First-principles data

Q: What does PBE0@PBE give for tetragonal Ba$_2$CaHf$_3$O$_9$ in P4/mmm?
A: The computed lowest direct bandgap is 6.364 eV.

Task: estimate the GLLB-SC result for monoclinic ScGa$_2$BN$_4$ in Pm.
Answer: computed lowest direct bandgap 3.572 eV

Experimentally, unstrained NaBr (NaCl structure, Fm-3m) has a band gap of 7.5 eV.
Task: estimate the hybrid DFT (HSE06) result for cubic NaBr in Fm$\bar{3}$m (on the lattice of AgBr).
Answer: computed lowest direct bandgap 5.713 eV

Q: What does HSE06@PBE give for rhombohedral ordered LiTa$_{0.5}$Nb$_{0.5}$O$_3$ in R$\bar{3}$ (+2% uniaxial strain along [1-100], other dimensions held)?
A: The computed lowest direct bandgap is 4.848 eV.